DFT-HSE06 predicts that a H interstitial defect adjacent to a monovacancy (H_i–V_Ge) in α-germanium (at the measured lattice, charge 0, spin 1/2, about Cs symmetry, nucleus: Ge with 4 Ge at 2.45 to 2.47 Å, 4.17 Å from the atom with the most spin, mean of 2 alike) (remark: probably depends on the cell's size; sensitive to the k-mesh; rough, as it's sensitive to the k-mesh; the isotropic part lacks core polarization) has a ⁷³Ge hyperfine principal value A_1 (ordered by increasing magnitude) of -4.25 MHz, a ⁷³Ge principal hyperfine coupling constant of intermediate magnitude of -4.52 MHz and a ⁷³Ge principal hyperfine coupling constant (largest in magnitude) of -11.9 MHz.